At the HSE06-D3(BJ) on r2SCAN+rVV10 geometries level, AbC AcB-stacked SnSSe on ZrS2, with SnSSe ordered S-Sn-Se from the bottom (stacking listed bottom to top, anions in uppercase, layers strained to a common in-plane lattice constant) (remark: not checked against measurements) shows a potential step (top vacuum minus bottom vacuum) of 319.6 mV. At the r2SCAN+rVV10 level, the etch step (*Si)3Si(OH) + H2O(g) + NH3(g) → (*Si)2Si(OH)2 + *SiH + NH3(g) (H2O breaking the Si-Si back bond, with NH3 as the proton's relay) on Si(111) with a single hydrogen atom chemisorbed on each first-layer silicon atom (A_cell = 1.15 nm²) (remark: the saddle covers only part of the step) shows a ZPE(TS) − ZPE(adsorbed reactant) of -0.09 eV and a zero-point energy difference, transition state minus isolated reactants of 0.09 eV.